## formation of 2 NH2* from N2H4* on Ir(111) with acac preadsorbed at an areal density of 3.1 nm⁻², 1.61 nm² cell, acac: acetylacetonate
rev-vdW-DF2 results
remark: this method missed its lab check on clean surfaces' barriers; the layer rearranges into a higher form than its reference, and a lower one may exist; the layer has a lower arrangement that the search missed; the search may have missed a lower arrangement of the layer
activation energy from the adsorbed reactant: 0.59 eV

## Ru(acac)(CO)2* dissociation on Ru(10-15) (forming Ru(CO)2* + acac*), acac: acetylacetonate
rev-vdW-DF2 results
remark: this method missed its lab check; the barrier may be too low, as DFT didn't follow the whole path
activation energy from the adsorbed reactant: 0.34 eV